Computed values

| crystal | system | method | remark | result |
|---|---|---|---|---|
| α-cristobalite SiO2(101) with 4.9 single silanols per nm² | reaction O-H* + SiMe3(NMe2) + NH3 → O-SiMe3* + HNMe2 + NH3 (first ligand exchange), 1.63 nm² cell | r2SCAN+rVV10 | the saddle covers only part of the step | ZPE correction to the activation barrier, relative to the adsorbed state 0.02 eV; ΔZPE of the transition state relative to the separated reactants 0.13 eV |
| otherwise H-passivated Si(110) surface | reaction SiF4(g) → SiF3* + F* (dissociative adsorption) at two bonded surface atoms (bare Si and bare Si), slab area 1.25 nm² per cell | r2SCAN+rVV10 | - | ZPE correction to the activation energy relative to the adsorbed state 0.00 eV; zero-point energy of the transition state relative to that of the isolated reactants 0.01 eV; ZPE contribution to the adsorption energy of the intact reactant 0.01 eV; zero-point correction to the reaction energy (from the separated reactants to the product) 0.03 eV |
| otherwise H-covered Si(001)-2×1 | reaction BH2* + H* → BH* + H2(g) (elimination from an adsorbed fragment; the group's H leaves with the other site's H) at the two atoms of one dimer (Ge-BH2 and Ge-H), 2.36 nm² cell | r2SCAN+rVV10 | other bonds change too; the surface rearranged as it relaxed | zero-point contribution to the forward activation energy, from the start of the path -0.10 eV |